Task: estimate the r²SCAN result for YUS3 (Pnma).
Answer: net spin moment 0.00 μB/atom